tetragonal Ti2CN [I4_1/amd], V_C–Cl complex, Cl coordinated by 6 Ti + 5 N + 7 C, one N relocated to an C site by PBEsol on rescaled r2SCAN geometries (remark: not checked against measurements; the lowest interstitial has a host atom off its site, which may take a high barrier to reach; in the undisturbed crystal it would dissolve less, bind to vacancies much more strongly and perhaps move faster; the small cell strains the interstitial, raising its energy; the lone vacancy reconstructs, with one N atom moved from its own site to a site of C) -> binding energy E_b between the vacancy and the Cl interstitial (zero-point vibrations omitted, positive if binding is favourable) 5.41 eV, Cl–vacancy binding energy (relative to interstitial Cl, positive for attraction, with r2SCAN ZPE correction) 5.41 eV